Ag2CuAl2 [Imm2], neutral Ag-on-Al antisite (next to 2 Ag, 6 Al and 4 Cu), 35-atom cell, from the pure elements by r2SCAN+SOC (remark: doubtful: it includes the strain energy of another functional's geometry) => E_f 0.38 eV
Sc2Pd5Al [Pbam, orthorhombic], neutral point defect V_Pd (next to 2 Al, 6 Pd and 4 Sc), pure-element reservoirs, 32-atom supercell by DFT-r2SCAN => E_f 1.66 eV
Sr4Zr4O11 [P1], neutral Sr vacancy (site 1 of 4), 38-atom cell, from the pure elements by DFT-r2SCAN => E_f 2.32 eV
ordered W0.25Mo0.75Se1.25Te0.75 [Pm, monoclinic], neutral point defect Se_i, pure-element reservoirs, 24-atom supercell by r2SCAN+rVV10 (remark: doubtful: the cell, or its vacuum, may be too small for this result) => E_f 2.45 eV